Ti atom at the [1-210]-axis symmetric tilt grain boundary on the (10-12) plane of hcp Ru, substituted for Ru where the boundary is most open, one solute atom per 0.69 nm² of grain boundary; DFT-r2SCAN (remark: this method missed its lab check); impurity segregation energy with respect to the substitutional position in bulk Ru (negative = attractive) -0.38 eV
TiN (100), bare, reaction [C4H9S]* + WCl5 → Cl* + [C4H9S]WCl4 at a full inhibitor layer of butanethiol (bound by BuSH → C4H9S* + ½ H2; 5.6 per nm²), simulation cell cross-section 1.78 nm²; optB88-vdW//r²SCAN+rVV10 (remark: not checked against measurements; other bonds change too; the reference layer relaxed to a lower form); ΔE_rxn (separated reactants → separated products) 0.78 eV
amorphous SiO2 with 4.1 OH/nm², reaction O-[C5H15N2Si]* + Hf(NMe2)4 → O-Hf(NMe2)3* + [C5H15N2Si]NMe2 (Hf(NMe2)4 = tetrakis(dimethylamido)hafnium) at a full inhibitor layer of tris(dimethylamino)(methyl)silane (bound by SiMe(NMe2)3 + H* → SiC5H15N2* + C2H7N; 1.4 per nm²), 1.45 nm² supercell, gas pressure 10 Pa; transition-state theory on HSE06-D3(BJ)//r²SCAN+rVV10 (remark: not checked against measurements; from a constrained structure, not a true saddle; one patch of a glass that a learned potential made; the separated products may be too high; the slab has a lower form; the true top may be higher; with estimated vibrations); log10(net TOF / s⁻¹) at 150 °C, without competing reactions -15.5; log10(net TOF / s⁻¹) at 250 °C, without competing reactions -13.6; log10(net TOF / s⁻¹) at 350 °C, without competing reactions -12.3
•Si≡C_3 centre near the polar-face 4H-SiC/SiO2 interface, 0.8 Å into the 4H-SiC from interface 1, the Si face, (0001), of 4H-SiC against SiO2, total charge 0, reaction: Si-Cl + H2O → Si-OH + HCl; RPBE (remark: one path at one site in one model; an end point may not be fully relaxed; the path dips below its end; not checked against measurements); reverse barrier 1.71 eV; reaction energy -0.14 eV
supported Sb_4 cluster on bare GaN(10-10), no reaction with the surface; DFT-PBEsol (remark: the same calculation in r2SCAN+rVV10 missed its lab check); energy of the heaped or upright form less the flat-lying form 0.79 eV
gas-phase dissociation MoCpCl2 → MoCl2 + Cp; B2GP-PLYP-D3(BJ)//ωB97X-D3(BJ) (remark: not checked against measurements); BDE at 0 K 3.96 eV
gaseous ZnMeF, name: fluoro(methyl)zinc; r²SCAN-D4//ωB97X-D3(BJ) (remark: not checked against measurements; the ion is at best metastable); vertical detachment energy of the anion 0.99 eV
Ru(CO)5/SiH2Cl2 thermal ALD process for RuSi on Ru/Si-terminated RuSi(110) (CsCl structure), doses: 10 Pa for 2 s then 100 Pa for 10 s, with 5 s purges; a mean-field microkinetic model on optB88-vdW//rev-vdW-DF2 (worse than guessing on published processes) (remark: this model missed its lab check; growth from the precursor alone may be false; the model has no sink for the precursor's carbon, so any that stays limits growth; some by-products' volatility is assumed; unlimited, CVD-like growth from an endless supply of gas, off the film's composition, with solid C favoured); net Ru deposition per ALD cycle at 100 °C 1.5 atoms/nm²; net Si deposition per ALD cycle at 100 °C 2.3 atoms/nm²; net Ru deposition per ALD cycle at 200 °C 390 atoms/nm²; net Si deposition per ALD cycle at 200 °C 590 atoms/nm²; net Ru deposition per ALD cycle at 400 °C 130000 atoms/nm²; net Si deposition per ALD cycle at 400 °C 200000 atoms/nm²